Calculated properties

HSE06 on r2SCAN geometries predicts that an O atom (bonded to 3 In and 1 Ga; 3.86 Å from the defect) at interstitial H (charge +1; as a hydroxyl; nearest metals Ga at 2.5 Å, In at 2.7 Å, In at 2.8 Å, Ga at 3.1 Å and In at 3.1 Å) in amorphous InGaZnO4 (remark: such values missed their lab check; a learned potential made the glass) has a NQCC C_Q for ¹⁷O of 1.83 MHz.